Simulation summary

Within HSE06 on r²SCAN geometries, an In atom (bonded to 5 O; 3.45 Å from the defect) at interstitial H (charge -1; as H on metal; nearest metals Ga at 1.6 Å, Zn at 1.8 Å, In at 2.5 Å, Zn at 2.7 Å and Ga at 3.1 Å) in amorphous indium gallium zinc oxide with an atomic ratio of In:Ga:Zn = 4:1:1 (remark: such values missed their lab check, which had only other elements; a learned potential made the glass; usually not the lowest form at this charge; includes a lasting rearrangement of the glass; the sign means little, as η is near 1) is found to have a quadrupole coupling constant C_Q of ¹¹⁵In of 194 MHz.
An In atom (bonded to 6 O at 2.02 to 2.50 Å) in amorphous indium gallium zinc oxide with an atomic ratio of In:Ga:Zn = 3:2:1 (defect-free, quenched sample 5) was studied in r2SCAN meta-GGA (remark: such values missed their lab check, which had only other elements; a learned potential made the glass), where its quadrupole coupling constant C_Q of ¹¹⁵In equals -286 MHz and its electric-field-gradient (EFG) asymmetry η equals 0.70.
An In atom (bonded to 5 O; to 6 O without the defect; 2.58 Å from the defect) at an O vacancy (charge 0; the missing O was bonded to 4 In; nearest metals In at 1.8 Å, In at 2.0 Å, In at 2.4 Å, In at 2.6 Å and In at 3.3 Å) in amorphous In-Ga oxide (In:Ga = 3:1) was studied in HSE06 on r²SCAN geometries (remark: such values missed their lab check, which had only other elements; a learned potential made the glass; it may ionize in a larger cell; the sign means little, as η is near 1), where its quadrupole coupling constant C_Q of ¹¹⁵In equals -165 MHz.
An In atom (bonded to 5 O; 3.95 Å from the defect) at interstitial H (charge -1; as a hydroxyl; nearest metals Zn at 2.5 Å, In at 2.6 Å, In at 2.8 Å, Zn at 2.8 Å and In at 3.5 Å) in amorphous In-Zn oxide (In:Zn = 1:1) was studied in HSE06 on r²SCAN geometries (remark: such values missed their lab check, which had only other elements; a learned potential made the glass; it may ionize in a larger cell; metals trap two of the electrons, and in HSE06 such forms are almost never as stable as charge +1; includes a lasting rearrangement of the glass), where its quadrupole coupling constant C_Q of ¹¹⁵In equals 179 MHz.
Within HSE06 on r²SCAN geometries, an In atom (bonded to 6 O at 2.10 to 2.28 Å) in amorphous indium gallium zinc oxide with an atomic ratio of In:Ga:Zn = 3:1:1 (defect-free, quenched sample 5) (remark: such values missed their lab check, which had only other elements; a learned potential made the glass) is found to have a quadrupole coupling constant C_Q of ¹¹⁵In of 166 MHz.
An In atom (bonded to 5 O and 1 H; to 6 O without the defect; 2.23 Å from the defect) at an O vacancy holding one H (charge +1; as H on metal; the missing O was bonded to 1 In, 1 Ga and 2 Zn; nearest metals Zn at 1.8 Å, Zn at 1.9 Å, In at 2.2 Å, Ga at 2.3 Å and Zn at 3.4 Å) in amorphous indium gallium zinc oxide with an atomic ratio of In:Ga:Zn = 2:1:3 was studied in HSE06 on r²SCAN geometries (remark: such values missed their lab check, which had only other elements; a learned potential made the glass), where its quadrupole coupling constant C_Q of ¹¹⁵In equals 352 MHz.
An In atom (bonded to 6 O at 2.11 to 2.25 Å) in amorphous oxide of In and Ga in the atomic ratio 2:1 (defect-free, quenched sample 5) was studied in HSE06 on r²SCAN geometries (remark: such values missed their lab check, which had only other elements; a learned potential made the glass), where its quadrupole coupling constant C_Q of ¹¹⁵In equals 200 MHz.
An In atom (bonded to 5 O at 2.06 to 2.26 Å) in a-In2O3 (defect-free, quenched sample 6) was studied in r2SCAN meta-GGA (remark: such values missed their lab check, which had only other elements; a learned potential made the glass), where its quadrupole coupling constant C_Q of ¹¹⁵In equals 91 MHz and its electric-field-gradient (EFG) asymmetry η equals 0.74.
Within r2SCAN meta-GGA, an In atom (bonded to 5 O; 2.45 Å from the defect) at an O vacancy (charge +2; the missing O was bonded to 2 In and 1 Zn; nearest metals In at 2.4 Å, In at 2.4 Å, Zn at 2.7 Å, Zn at 3.0 Å and Zn at 3.4 Å) in amorphous oxide of In and Zn in the atomic ratio 1:3 (remark: such values missed their lab check, which had only other elements; a learned potential made the glass; the sign means little, as η is near 1) is found to have a quadrupole coupling constant C_Q of ¹¹⁵In of 222 MHz and an electric-field-gradient (EFG) asymmetry η of 0.90.
Within r2SCAN meta-GGA, an In atom (with a share of the trapped electrons; neighbours O at 2.09, 2.13, 2.15 and 2.62 Å; nearest metal In at 2.88 Å; 3.48 Å from the defect) at interstitial H (charge -1; as a hydroxyl; nearest metals Ga at 2.5 Å, In at 2.6 Å, In at 2.7 Å, In at 3.0 Å and In at 3.2 Å) in amorphous indium gallium zinc oxide with an atomic ratio of In:Ga:Zn = 2:3:1 (remark: such values missed their lab check, which had only other elements; a learned potential made the glass; it may ionize in a larger cell; metals trap two of the electrons, and in HSE06 such forms are almost never as stable as charge +1; the sign means little, as η is near 1) is found to have a quadrupole coupling constant C_Q of ¹¹⁵In of 275 MHz and an electric-field-gradient (EFG) asymmetry η of 0.99.
Within LAK on r²SCAN geometries, an In atom (bonded to 4 O; to 5 O without the defect; 2.10 Å from the defect) at an O vacancy with one H 2.3 Å away (charge +1; as H on metal; the missing O was bonded to 1 In, 1 Ga and 1 Zn; the metals nearest to the vacant site are In at 2.1 Å, Zn at 2.4 Å, Ga at 3.3 Å, In at 3.5 Å and Zn at 3.7 Å) in low-density non-crystalline InGaZnO4 (mass density 5.24 g/cm³) (remark: such values missed their lab check, which had only other elements; a learned potential made the glass; includes a lasting rearrangement of the glass) is found to have a quadrupole coupling constant C_Q of ¹¹⁵In of -252 MHz.
An In atom (bonded to 5 O; 3.28 Å from the defect) at interstitial H (charge -1; as H on metal; nearest metals In at 1.8 Å, Zn at 2.7 Å, In at 2.9 Å, In at 3.3 Å and Ga at 3.3 Å) in amorphous indium gallium zinc oxide with an atomic ratio of In:Ga:Zn = 10:1:1 was studied in LAK on r²SCAN geometries (remark: such values missed their lab check, which had only other elements; a learned potential made the glass; the structure isn't a minimum in HSE06; usually not the lowest form at this charge), where its quadrupole coupling constant C_Q of ¹¹⁵In equals 172 MHz.
An In atom (bonded to 6 O at 2.17 to 2.49 Å) in amorphous oxide of In and Zn in the atomic ratio 5:1 (defect-free, quenched sample 3) was studied in r2SCAN meta-GGA (remark: such values missed their lab check, which had only other elements; a learned potential made the glass), where its quadrupole coupling constant C_Q of ¹¹⁵In equals 204 MHz and its electric-field-gradient (EFG) asymmetry η equals 0.64.
An In atom (bonded to 6 O at 2.12 to 2.25 Å) in amorphous oxide of In and Zn in the atomic ratio 2:1 (defect-free, quenched sample 8) was studied in r2SCAN meta-GGA (remark: such values missed their lab check, which had only other elements; a learned potential made the glass), where its quadrupole coupling constant C_Q of ¹¹⁵In equals 120 MHz and its electric-field-gradient (EFG) asymmetry η equals 0.79.
Within HSE06 on r²SCAN geometries, an In atom (with a share of the trapped electrons; neighbours O at 2.14, 2.23, 2.23 and 2.32 Å; nearest metal In at 2.97 Å; 1.98 Å from the defect) at an O vacancy holding one H (charge -1; as H on metal; the missing O was bonded to 3 In and 1 Zn; nearest metals In at 1.6 Å, In at 2.0 Å, Zn at 2.1 Å, In at 2.7 Å and In at 3.4 Å) in amorphous indium gallium zinc oxide with an atomic ratio of In:Ga:Zn = 5:1:3 (remark: such values missed their lab check, which had only other elements; a learned potential made the glass; it may ionize in a larger cell; metals trap two of the electrons, and in HSE06 such forms are almost never as stable as charge +1) is found to have a quadrupole coupling constant C_Q of ¹¹⁵In of 285 MHz and an electric-field-gradient (EFG) asymmetry η of 0.34.
An In atom (bonded to 6 O at 2.12 to 2.34 Å) in amorphous oxide of In and Zn in the atomic ratio 1:2 (defect-free, quenched sample 6) was studied in HSE06 on r²SCAN geometries (remark: such values missed their lab check, which had only other elements; a learned potential made the glass; the sign means little, as η is near 1), where its quadrupole coupling constant C_Q of ¹¹⁵In equals -110 MHz.
An In atom (bonded to 5 O at 2.04 to 2.22 Å) in amorphous indium gallium zinc oxide with an atomic ratio of In:Ga:Zn = 2:1:2 (defect-free, quenched sample 5) was studied in r2SCAN meta-GGA (remark: such values missed their lab check, which had only other elements; a learned potential made the glass), where its quadrupole coupling constant C_Q of ¹¹⁵In equals 110 MHz and its electric-field-gradient (EFG) asymmetry η equals 0.29.
Within LAK on r²SCAN geometries, an In atom (bonded to 4 O; 2.86 Å from the defect) at an O vacancy (charge +2; the missing O was bonded to 1 In and 2 Ga; nearest metals Ga at 2.2 Å, Ga at 2.4 Å, Ga at 2.8 Å, Ga at 2.8 Å and In at 2.9 Å) in amorphous oxide of In and Ga in the atomic ratio 1:5 (remark: such values missed their lab check, which had only other elements; a learned potential made the glass) is found to have a quadrupole coupling constant C_Q of ¹¹⁵In of -364 MHz.
An In atom (bonded to 5 O and 1 H; to 6 O without the defect; 2.02 Å from the defect) at an O vacancy with one H 3.2 Å away (charge -1; as H on metal; the missing O was bonded to 3 In and 1 Ga; the metals nearest to the vacant site are Ga at 1.7 Å, In at 1.8 Å, In at 2.5 Å, Ga at 3.6 Å and Ga at 3.7 Å) in amorphous oxide of In and Ga in the atomic ratio 1:1 was studied in LAK on r²SCAN geometries (remark: such values missed their lab check, which had only other elements; a learned potential made the glass; metals trap two of the electrons, and in HSE06 such forms are almost never as stable as charge +1), where its quadrupole coupling constant C_Q of ¹¹⁵In equals -253 MHz.